Calculated properties

SnN3Cl in P21/m was studied in WC (remark: doubtful: it includes the strain energy of another functional's geometry), where its enthalpy of formation equals 0.0 eV per atom.
Within DFT-r2SCAN, Mo3Si2 in P4/mbm is found to have an enthalpy of formation of -0.3 eV per atom.
Within RPA@r2SCAN, Na3HF2 in P-3m1 is found to have an enthalpy of formation of -2.1 eV per atom.
Within rVV10, CdSbP in P3m1 is found to have an enthalpy of formation of 0.1 eV per atom.
Within SevenNet-0 (machine-learned potential), V2CGa in R-3m is found to have an enthalpy of formation of -0.6 eV per atom.
Within DFT (LDA), GeSc2STe3 in R3m (remark: doubtful: it includes the strain energy of another functional's geometry) is found to have an enthalpy of formation of -1.1 eV per atom.
Within DFT (LDA), Rb2CsTcO4 in I-4 (remark: doubtful: it includes the strain energy of another functional's geometry) is found to have an enthalpy of formation of -1.8 eV per atom.
Within BEEF-vdW, Bi5SbAs3Se3 in Cm (remark: doubtful: it includes the strain energy of another functional's geometry) is found to have an enthalpy of formation of 0.0 eV per atom.
Within rSCAN, V4CoZn in P4/mmm (remark: doubtful: it includes the strain energy of another functional's geometry) is found to have an enthalpy of formation of 0.0 eV per atom.
Within DFT-HSE06, platinum monoboride in Pnma (remark: doubtful: it includes the strain energy of another functional's geometry) is found to have an enthalpy of formation of -0.1 eV per atom.
AgZnSbO4 in I-4 was studied in DFT-r2SCAN, where its enthalpy of formation equals -1.1 eV per atom.
Hf2CrN3 in Immm was studied in DFT-HSE06, where its enthalpy of formation equals -1.4 eV per atom.